Calculated properties

Compound, Space group, Functional, Density of states effective mass for electrons [m_0], Conduction band effective density of states Nc at 300 K [per cm³], Energy offset of the next same-spin conduction band [eV], Separation between the spin-up and spin-down conduction band minima [eV], mh* [m_0], Effective hole mass for density of states calculations [m_0]
SrRhF₆, R-3, r2SCAN, 19, 2.1e+21, 2.38, 2.16, 12, 8.9